Simulation summary

With r2SCAN, we obtain for BePO2F3 (space group I2_12_12_1, no. 24) a ΔHf of -2.90 eV/atom.

With r2SCAN+rVV10, we obtain for TlCuCrF6 (space group C2/c, no. 15) a largest atom-resolved magnetic moment of 2.35 Bohr magnetons, a saturation magnetisation μ_0M_s of 0.00 T and a FM stabilisation energy against the most favourable competing order of -15 meV per magnetic atom.